Calculations on an O atom (bonded to 2 In and 1 Ga at 1.83 to 2.14 Å) in low-density a-InGaZnO4 (ρ = 5.53 g/cm³) (quenched sample no. 5, free of defects) with LAK on r²SCAN geometries (remark: such values missed their lab check; a learned potential made the glass) yield a nuclear quadrupole coupling constant C_Q of ¹⁷O of 3.49 MHz.